First-principles data

Calculations on YbGaSn (P63/mmc) with BEEF-vdW yield a crystal density of 7.68 g cm⁻³ and an electronic density of states at the Fermi level N(EF) of 0.26 per eV per atom.